Simulation summary

As replacing Si at the (131) twin boundary in C54-phase TiSi$_2$, substituted atom: Si, distance to boundary plane: 1.1 Å, area per solute: 0.73 nm², axis convention: a < b < c by r2SCAN (remark: not checked against measurements) => segregation energy from a substitutional site in bulk TiSi2 (negative if bound) 0.05 eV
Cl substituting for Ti at the coincidence interface of C54 TiSi2(001) with bcc Ta(110), 1 solute atom per 1.18 nm², 6:15 surface cell match, 10.7° rotation, Ta strained by 1.6% and 0.2%, a < b < c setting by r2SCAN (remark: not checked against measurements; an idealized interface, with no sites tried inside the Ta) => segregation energy from a substitutional site in bulk TiSi2 (negative if bound) (most stable site) -3.75 eV
S substituting for Ti at the coincidence interface of C54 TiSi2(001) with Ru(0001), 1 solute atom per 0.79 nm², 1:3 surface cell match, 29.9° rotation, Ru strained by 2% and 1.4%, a < b < c setting by PBEsol (remark: not checked against measurements; an idealized interface, with no sites tried inside the Ru) => segregation energy from a substitutional site in bulk TiSi2 (negative if bound) (most stable site) -1.48 eV
Ti substituting for Si at the coincidence interface of C54 TiSi2(001) with Ti-terminated TiN(111), one antisite atom per 1.38 nm², matched at 7:19 surface cells, rotated by 4.2°, TiN strained by -3.1% and -3.6%, with a the shortest axis and c the longest by r2SCAN (remark: not checked against measurements; an idealized interface, with no sites tried inside the TiN; a lower, rearranged form isn't counted; may not be fully relaxed; the host has moments that may be an artifact; the interface was relaxed in a higher electronic state) => segregation energy from a substitutional site in bulk TiSi2 (negative if bound) (most stable site) -0.76 eV
S occupying an interfacial Si site in the coherent C54 TiSi$_2$(001)/O-terminated α-quartz SiO$_2$(0001) heterostructure, one solute in every 0.59 nm², 1:1 surface cells coincident, 0.1° twist, SiO$_2$ lattice strained by -2.9% and -3.4%, axes ordered from a (shortest) to c (longest) by RPBE (remark: not checked against measurements; an idealized interface, with no sites tried inside the SiO2) => segregation energy from a substitutional site in bulk TiSi2 (negative if bound) (most stable site) -0.87 eV
Al substituting for Ti at the coincidence interface of C54 TiSi2(001) with Si-terminated 3C-SiC(111), substituting on the most open Ti site, one solute atom per 0.59 nm², matched at 3:7 surface cells, rotated by 10.7°, SiC strained by 1.6% and 1%, with a the shortest axis and c the longest by r2SCAN (remark: not checked against measurements; an idealized interface, with no sites tried inside the SiC) => segregation energy from a substitutional site in bulk TiSi2 (negative if bound) -0.10 eV
Ti substituting for Si at the coincidence interface of C54 TiSi2(001) with Ta-terminated WC-type TaN(0001), substituting for Si 1.2 Å from the interface plane, one antisite atom per 1.38 nm², matched at 7:19 surface cells, rotated by 4.2°, TaN strained by -1.2% and -1.8%, with a the shortest axis and c the longest by r2SCAN (remark: not checked against measurements; an idealized interface, with no sites tried inside the TaN; the host has moments that may be an artifact) => segregation energy from a substitutional site in bulk TiSi2 (negative if bound) -0.73 eV
Ti substituting for Si at the metastable form of the coincidence interface of C54 TiSi2(001) with N-terminated wurtzite AlN(000-1), substituting for Si 1.0 Å from the interface plane, one antisite atom per 0.79 nm², matched at 4:9 surface cells, rotated by 0.1°, AlN strained by 2.5% and 1.9%, with a the shortest axis and c the longest by r2SCAN (remark: not checked against measurements; an idealized interface, with no sites tried inside the AlN; the clean interface may be only metastable) => segregation energy from a substitutional site in bulk TiSi2 (negative if bound) -1.70 eV
B substituting for Si at the coincidence interface of C54 TiSi2(001) with two sheets of graphene, substituting for Si 1.9 Å from the interface plane, one solute atom per 0.59 nm², matched at 1:4 surface cells, rotated by 0.1°, graphene strained by -2.8% and -3.4%, with a the shortest axis and c the longest by r2SCAN+rVV10 (remark: not checked against measurements; an idealized interface, with no sites tried inside the graphene) => segregation energy from a substitutional site in bulk TiSi2 (negative if bound) -1.39 eV